SrNi2Cu4 (I4/mmm) | r2SCAN | L* (CIELAB colour): 80 | a* (CIELAB colour): 0.00 | b* coordinate in CIELAB colour space: 4 | C*<sub>ab</sub>: 4
Pd2ZnAl (P4/mmm) | r2SCAN | L* (CIELAB colour): 83 | a* (CIELAB colour): 5 | b* coordinate in CIELAB colour space: 29 | C*<sub>ab</sub>: 30